How well do first-principles methods describe α-MgCl2?

### Cohesive energy
| source | value | notes |
|---|---|---|
| AFQMC on cohesion (with the RPA's size correction) | 3.649 eV/atom | calculated |
| r²SCAN+rVV10 | 3.71 eV/atom | calculated |
| DFT (r2SCAN) | 3.6 eV/atom | calculated |
| diffusion Monte Carlo on cohesion (with LDA's fixed nodes) | 3.58 eV/atom | calculated |
| AFQMC | 3.641 eV/atom | calculated |
| expt. | 1032.4 kJ/mol, or 3.5666 eV per atom | 298.15 K, atomisation enthalpy at 298 K |
| expt. | 256.9 kcal/mol, or 3.713 eV per atom | - |
| expt. | 3.54 eV per atom | heats of formation |
| expt. | 245.69 kcal/mol, or 3.5514 eV per atom | single crystal, 0 K |